Calculated properties

Ge on Al's site next to Zn on Al's site in alpha-Al2O3 (R-3c) (charge -1, spin 1/2, about C3 symmetry, nucleus: O with 2 Al at 1.83 Å, 1 Ge at 1.99 Å and 1 Zn at 2.22 Å, 1.99 Å from the atom with the most spin, mean of 3 alike) was studied in DD-PBE0 on HSE06 geometries (remark: this charge is never the stable one), where its isotropic ¹⁷O hyperfine coupling a equals -57.9 MHz, its axial ¹⁷O hyperfine coupling b (A∥ = a + 2b) equals -9.92 MHz, its quadrupole coupling eQVzz/h of ¹⁷O equals 3.18 MHz and its net spin on the atom (in its Voronoi cell) equals 0.058 electrons.